Calculated properties

When Li5Cu3O6 [P1, no. 1] is calculated with r2SCAN shifted to the HSE06 gap, the n_∞ is 2.24, the optical dielectric constant is 5.01, the RI at 589 nm is 2.96, the optical anisotropy Δn in the long-wavelength limit is 1.042, the birefringence Δn at 589 nm is 2.627 and the direct optical absorption onset E_onset at 1 μm⁻¹ is 2.00 eV. We ran DFT (r2SCAN) on BaMg(CO3)2 [R-3] and found that its C11 is 199 GPa, its C12 is 66.9 GPa, its C13 is 45.0 GPa, its C33 is 73.7 GPa, its C44 is 20.6 GPa and its C14 is 11.1 GPa.